crystal & symmetry & functional & result \\
\hline
rhombohedral SrMgIrZn & R3m & r²SCAN & principal EFG component V$_{zz}$ at the Ir site 12.3 ×10²¹ V/m²; asymmetry parameter of the electric field gradient at Ir 0.00; size of the Ir NMR quadrupolar coupling C$_Q$ 243 MHz; maximum iridium nuclear quadrupole resonance (NQR) frequency 121 MHz \\
rhombohedral Y$_2$MgCo$_9$ & R3m & r²SCAN & principal EFG component V$_{zz}$ at the Mg site 0.15 ×10²¹ V/m²; asymmetry parameter of the electric field gradient at Mg 0.99; size of the Mg NMR quadrupolar coupling C$_Q$ 0.698 MHz; maximum magnesium nuclear quadrupole resonance (NQR) frequency 0.185 MHz \\